Calculated properties

According to rev-vdW-DF2, C diffusion along the coincidence interface of Cu(111) with two sheets of 2H-MoS2 (19:12 surface unit cells, twist angle 6.6°, in-plane strain in MoS2 of -0.2% and -0.2%) (remark: the same calculation in r2SCAN missed its lab check; an idealized interface) has an energy of substitutional C relative to the lowest-energy C configuration there of 0.59 eV and an interstitial carbon energy relative to the most stable carbon state there of 0.00 eV.
At the RPBE level, C in fcc Au: grain-boundary diffusion, Σ9 (221)[1-10] symmetric tilt (remark: the same calculation in r2SCAN missed its lab check) shows an energy of substitutional C relative to the lowest-energy C configuration there of 0.21 eV and an interstitial carbon energy relative to the most stable carbon state there of 0.00 eV.
According to r²SCAN, C diffusion along the Σ13 (510)[001] symmetric tilt grain boundary in bcc Mo (remark: this method missed its lab check) has an energy of substitutional C relative to the lowest-energy C configuration there of 1.83 eV and an interstitial carbon energy relative to the most stable carbon state there of 0.00 eV.
According to RPBE, C diffusion along the coincidence interface of Cu(111) with Mo(110) (matched at 10:8 surface cells, rotated by 5.3°, Mo strained by 0.3% and -1.7%) (remark: the same calculation in r2SCAN missed its lab check; an idealized interface) has an energy of substitutional C relative to the lowest-energy C configuration there of 0.95 eV and an interstitial carbon energy relative to the most stable carbon state there of 0.00 eV.